Crystal  Case  Theory  Length of the new Si-Si bond in the product [Å]  H–Si interatomic distance for the new bond in the product structure [angstrom]
otherwise Cl-covered Si(001)-2×1  reaction Si3H8(g) → SiH(SiH3)2* + H* (dissociative adsorption) at the two atoms of one dimer (bare Si and bare Si), 2.36 nm² cell  r²SCAN+rVV10  2.36  1.49